DFT results

| Formula | Case | Theory | Remark | Result |
|---|---|---|---|---|
| As substituting for Si at the coincidence interface of tetragonal MoSi2(110) with Ti-terminated TiN(111) | one solute atom per 0.71 nm², matched at 4:9 surface cells, rotated by 0.1°, TiN strained by 0.9% and 0.6% | DFT-PBEsol | not checked against measurements; an idealized interface, with no sites tried inside the TiN | segregation energy at the most stable site, relative to a substitutional site in bulk MoSi2 (negative = favorable segregation) -0.40 eV |
| S_Mo substitutional defect at the coincidence-site interface of tetragonal-phase MoSi2(110) and N-terminated WC-structured TaN(0001) | 1 solute per 0.71 nm², 4:9 surface unit cell match, twist angle 0.1°, TaN strain 2.8% and 2.5% | DFT-PBEsol | not checked against measurements; an idealized interface, with no sites tried inside the TaN | segregation energy at the most stable site, relative to a substitutional site in bulk MoSi2 (negative = favorable segregation) -4.18 eV |
| S on the Si site at the coincidence interface between the (110) face of tetragonal MoSi2 and two graphene layers | one solute atom per 0.71 nm², matched at 4:13 surface cells, rotated by 13.9°, graphene strained by 2.1% and 1.8% | RPBE+D4 | not checked against measurements; an idealized interface, with no sites tried inside the graphene; its dispersion energy is unsure; its electronic state is unsure; the solute relaxes over 1 Å off that site | segregation energy at the most stable site, relative to a substitutional site in bulk MoSi2 (negative = favorable segregation) -1.41 eV |
| Al substituting for Mo at the (211) twin boundary in C11b MoSi2 | substituted for the most compressed Mo atom, one solute atom per 0.85 nm² of grain boundary | DFT-r2SCAN | not checked against measurements | ΔE_seg from a substitutional site in bulk MoSi2 (negative = attractive) -0.52 eV |
| Ti substituting for Mo at the coincidence interface of tetragonal MoSi2(110) with bcc Ta(110) | substituting on the most open Mo site, one solute atom per 1.06 nm², matched at 3:7 surface cells, rotated by 24.7°, Ta strained by 1.4% and -3.1% | DFT-r2SCAN | not checked against measurements; an idealized interface, with no sites tried inside the Ta | ΔE_seg from a substitutional site in bulk MoSi2 (negative = attractive) -0.22 eV |
| tetragonal MoSi2(110) ∥ wurtzite AlN(000-1) (N-terminated) coincidence interface with Sb on an Si site | 1 solute per 0.71 nm², 4:9 surface unit cell match, twist angle 0.1°, AlN strain -2.8% and -3.1% | RPBE | not checked against measurements; an idealized interface, with no sites tried inside the AlN | segregation energy at the most stable site, relative to a substitutional site in bulk MoSi2 (negative = favorable segregation) -1.09 eV |
| Mo in place of Si at the coincidence heterointerface of tetragonal MoSi2(110) and O-terminated trigonal α-quartz SiO2(0001) | antisite atom placed on the most open Si site, one per 1.59 nm², 9:7 surface cells matched, rotation angle 19°, SiO2 strains 4.4% and 4% | DFT-r2SCAN | not checked against measurements; an idealized interface, with no sites tried inside the SiO2; the partner has distorted | ΔE_seg from a substitutional site in bulk MoSi2 (negative = attractive) -1.82 eV |